* monoclinic HfO2 [P21/c], Lu on Hf's site next to Ti on Hf's site: HSE06 hybrid DFT binding energy (positive if they attract) (Fermi level at the host's own trapped hole's level) 0.09 eV, binding energy (positive if they attract) (Fermi level at mid-gap) 0.16 eV, binding energy (positive if they attract) (Fermi level at the conduction band's bottom) -0.38 eV, binding energy (positive if they attract) (between neutral defects) 0.17 eV